Simulation summary

Within r2SCAN, As on Ca's site in CaF2 (space group Fm-3m) (remark: this charge state isn't settled) is found to have a distance from the As atom to its nearest neighbour, Ca (charge -5) of 2.89 Å and a displacement of the As atom from the lattice site (charge -5) of 1.22 Å.